First-principles data

triclinic Ag2C3Se3 [P-1, triclinic] was studied in r²SCAN, where its net magnetization equals 0.00 μB/atom.

Within GGA-PBEsol, orthorhombic Y16Si31P [Fmm2, orthorhombic] is found to have a net magnetization of 0.00 μB/atom.

Within r²SCAN, monoclinic SrMo2O12As2 [P21/c, monoclinic] is found to have a net magnetization of 0.00 μB/atom.

Within r²SCAN, Ni2TiSi [P63/mmc] is found to have a net magnetization of 0.00 μB/atom.

Within r²SCAN+U, trigonal V7Ga8YO24 [P-3m1, trigonal] (remark: the magnetic order is undecided) is found to have a net magnetization of 0.35 μB/atom.

Within r²SCAN, rhombohedral Al2ScCON [R-3m, rhombohedral] is found to have a net magnetization of 0.00 μB/atom.

Within r²SCAN, rhombohedral Sc16Pt15FeO56 [R-3m, rhombohedral] is found to have a net magnetization of 0.02 μB/atom.

Within r²SCAN+rVV10, trigonal Bi2Tl2CsBr9 [P-3m1, trigonal] is found to have a net magnetization of 0.00 μB/atom.